compound; case; functional; average Ru-Ru bond length to the surface before the kick [Å]; interatomic distance in the Ru–O bond to the surface before momentum transfer [Å]; Bader effective charge of the struck ruthenium atom before momentum transfer [e]; avg. Bader charge (bonded O neighbors, pre-kick) [e]; avg. Bader charge (bonded Ru neighbors, pre-kick) [e]
initially bare Ru(0001), then modified (added O: 4.0 per nm²); recoil ejection of Ru from the surface, kick along the outward normal to the Ru atom, which has 9 Ru-Ru and 1 Ru-O bonds to the surface and lies 1.13 Å below the highest atom, 0.76 nm² cell at 0 K; DFT-r2SCAN; 2.67; 2.00; 0.23; -0.87; 0.11